[r2SCAN] hydroxylated anatase TiO2(001), with 4.7 terminal OH per nm², recoil ejection of H from the surface, 1.28 nm² slab at 0 K, outermost H launched along the outward normal, 1 bond to substrate O: length of its H-O bond to the surface (before the kick) = 0.97 Å, Bader charge of the kicked H (before the kick) = 0.64 e, mean Bader charge of the O bonded to it (before the kick) = -1.18 e